Simulation summary

a-InGaZnO₄ at a low density of 4.75 g/cm³, O atom (bonded to 2 In and 2 Zn; 3.46 Å from the defect) at interstitial H (charge +1; as a hydroxyl; nearest metals Zn at 2.4 Å, Ga at 2.5 Å, Ga at 2.6 Å, In at 2.8 Å and In at 3.0 Å) by LAK on r2SCAN geometries (remark: such values missed their lab check; a learned potential made the glass; includes a lasting rearrangement of the glass) => ¹⁷O quadrupole coupling constant (C_Q) 2.06 MHz